Task: estimate the r²SCAN+rVV10 result for MoF6-adsorbed hydroxylated bixbyite In2O3 (111) surface, 3.4 bridging OH groups/nm² (non-dissociative adsorption, θ = 0.56 nm⁻²) (remark: at best metastable, as a reacted form is lower in r2SCAN+rVV10; a bond of the surface opens).
Answer: shortest F-In bond length between adsorbate and surface 2.16 angstrom, shortest Mo-O bond length between adsorbate and surface 1.80 angstrom, minimum H-bond length, surface O-H···F (H···acceptor distance) 1.95 angstrom and largest Mo-F bond length change upon adsorption 0.248 angstrom